Simulation summary

reaction Ir(MeCp)(cod)* → Ir(cyclo[C(CH2)CHCHCHCH])(cod)* + H* on Ir(211) precovered with 5.5 H per nm², 1.82 nm² cell, cod: 1,5-cyclooctadiene
functional: optB88-vdW//rev-vdW-DF2
remark: the same calculation in rev-vdW-DF2 missed its lab check on clean surfaces' barriers; an adsorbate's ring lies on the surface, and has nearly left its metal; the barrier may be far too high, as the path may not begin at the reactant's lowest pose
activation energy from the adsorbed reactant: 0.99 eV

reaction Rh(C2H4)2(Cp)* → Rh(C2H4)2* + (Cp)* on Rh(211) precovered with 7.9 NH per nm², 1.78 nm² cell
functional: RPBE//rev-vdW-DF2
remark: the reactant is unbound in this method, so this means little
activation energy from the adsorbed reactant: 2.94 eV

surface reaction CH<sub>3</sub>CH(CH<sub>3</sub>)OH_ads → CH<sub>3</sub>C(CH<sub>3</sub>)OH_ads + H_ads on Ru(0001) with 11.8 × 10¹⁴ cm⁻² of preadsorbed F, 1.02 nm² cell
functional: r2SCAN+rVV10//rev-vdW-DF2
remark: the same calculation in rev-vdW-DF2 missed its lab check on clean surfaces' barriers; the barrier may be too high, as the path starts above the reactants' lowest state; the barrier may be too low, as DFT didn't follow the whole path
activation energy from the adsorbed reactant: 1.25 eV